* ZrCl (P-3m1): r2SCAN+rVV10 theoretical band gap 0.00 eV
* WCu₂Se₄ (I4̄2m, tetragonal): HSE06 theoretical band gap 1.94 eV
* In₅Te₆Cl₃ (Pm, monoclinic): HSE06 theoretical band gap 1.41 eV
* LuAg2ScO4 (P2/m): DD-r2SCANH with spin-orbit coupling theoretical band gap 4.04 eV
* Ba3La8CdSe16 (P-4): HSE06 theoretical band gap 2.04 eV
* TaTlBr₅Cl₃ (P1, triclinic): HSE06 theoretical band gap 2.82 eV
* Mg2ZnO3 (I4/mmm): HSE06 theoretical band gap 4.30 eV
* Th₂SiN₂ (I4/mmm, tetragonal): r²SCAN theoretical band gap 0.00 eV
* Ba3Sc2O5S (P4/mmm): HSE06 theoretical band gap 3.83 eV
* NZP-type RbTi₂P₃O₁₂: HSE06 theoretical band gap 4.51 eV
* HfNCl (R-3m): HSE06+D3 theoretical band gap 3.19 eV [observed: band gap = 3.5 eV (β, indirect, approximate)]
* ArCs₂PdBr₆ (Fm3̄m, cubic): r2SCAN+rVV10 theoretical band gap 1.39 eV